Calculated properties

DFT-r2SCAN run on PdPt₅Cu₄ [P4/mmm] finished: Fermi-level density of states = 1.06 per eV per atom
DFT-HSE06 run on Ca4P6O19 [P-1] finished: computed smallest valence-to-conduction band separation at the same k-point = 7.46 eV, computed fundamental gap including spin–orbit effects = 7.44 eV
DFT-r2SCAN run on ZrIr₂In₇ [I4/mmm] (remark: metallic, and in good metals electrons carry most of the heat) finished: B/G = 2.31, longitudinal elastic wave velocity (vl) = 4.07 km s⁻¹, shear sound velocity = 2.13 km s⁻¹, mean sound velocity vm = 2.38 km s⁻¹, Debye temperature = 254 K, amorphous limit of the lattice thermal conductivity = 0.60 W/m-K
DFT-r2SCAN run on Pd₂ZnIn [P4/mmm] finished: avg. Bader vol. (Pd) = 17.6 Å³, avg. Bader vol. (Zn) = 11.6 Å³, avg. Bader vol. (In) = 16.0 Å³